Calculated properties

According to r2SCAN, CoIr7 [Fm-3m, No. 225] has a volume of 14 Å³ per atom.
According to r2SCAN, LiTe2Yb [Fd-3m, No. 227] has a volume of 28 Å³ per atom.